{"compound": "orthorhombic intermetallic Ta3VIr2Co4", "space_group": "Amm2", "method": "DFT-r2SCAN", "mean atomic volume [Å3/atom]": 13}
{"compound": "tetragonal Ca2IrInN (calcium iridium indium nitride)", "space_group": "P4/mmm", "system": "germanium substitutional on indium, 1 out of 6", "method": "DFT-r2SCAN", "electronic density of states near the Fermi level (within about 0.4 eV) [states/eV per atom]": 0.459}
{"compound": "(001) orthorhombic intermetallic MgPd2 surface", "space_group": "Pnma", "system": "8.1 Å thick", "method": "r2SCAN+SOC", "workfunction [eV]": 4.0}
{"compound": "triclinic intermetallic Ag7Al3", "space_group": "P1", "system": "neutral missing silver atom (site 5 of 7), 30 atoms/cell", "method": "DFT-r2SCAN", "average outward relaxation of the first-neighbor shell around the defect [Å]": -0.053, "largest displacement of a host atom [Å]": 0.192}
{"compound": "Ge2N2O", "space_group": "Cm", "system": "Ti substituting for Ge, 1 in 12", "method": "DFT-PBEsol", "remark": "doubtful: it relaxed to a cell whose proportions differ from the given one's by over 8%", "substitutional energy [eV]": -2.8}
{"compound": "orthorhombic intermetallic CaIrGa4", "space_group": "Pmma", "method": "PET-MAD-S 1.6 (machine-learned potential)", "mean atomic volume [Å3/atom]": 18}
{"compound": "trigonal ZnHfN2 (zinc hafnium nitride)", "space_group": "P3m1", "system": "germanium substitutional on nitrogen (6-fold site), 1 out of 18", "method": "optB86b-vdW", "total magnetization of the cell [μB]": 0.998, "maximum site-projected spin moment [μB]": 0.268}
{"compound": "orthorhombic TiMo2Ge6 (titanium molybdenum germanide)", "space_group": "C222", "system": "neutral antisite titanium on the germanium sublattice (next to 5 Ge, 2 Mo and 3 Ti), 36-atom supercell, referenced to the pure elements", "method": "r2SCAN+SOC", "remark": "doubtful: it includes the strain energy of another functional's geometry", "formation energy E_f [eV]": -0.4}
{"compound": "orthorhombic intermetallic RuAl2", "space_group": "Fddd", "system": "molybdenum substitutional on ruthenium, 1 out of 8", "method": "r2SCAN+rVV10", "substitutional energy [eV]": 2.4}
{"compound": "tetragonal intermetallic Hf3Mn2Ag", "space_group": "P4/mmm", "method": "DFT-r2SCAN", "calculated energy band gap [eV]": 0.0}
{"compound": "Cs2OsO2Cl4", "space_group": "I4/mmm", "system": "(100) surface, 14.4 Å film", "method": "DFT-r2SCAN", "calculated smallest valence-to-conduction band gap at the same k-point [eV]": 1.742}
{"compound": "(010) orthorhombic intermetallic Ag2In surface", "space_group": "Pnma", "system": "4.2 Å thick", "method": "HISS", "calculated energy band gap [eV]": 0.0}
{"compound": "Mn3Fe", "space_group": "P63/mmc", "system": "(10-11) surface, 11.5 Å film", "method": "DFT (LDA)", "workfunction [eV]": 4.5}
{"compound": "cubic TiV3N4 (titanium vanadium nitride)", "space_group": "Pm-3m", "method": "SCAN", "mean atomic volume [Å3/atom]": 9}
{"compound": "monoclinic TiAlV2C4 (titanium aluminum vanadium carbide)", "space_group": "C2/m", "system": "(010) facet, 5.9 Å thick", "method": "DFT (LDA)", "electronic density of states near the Fermi level (within about 0.2 eV) [states/eV per atom]": 0.413}
{"compound": "hexagonal Ba2AgAuAs2 (barium silver gold arsenide)", "space_group": "P-6m2", "method": "DFT-r2SCAN", "mean atomic volume [Å3/atom]": 28}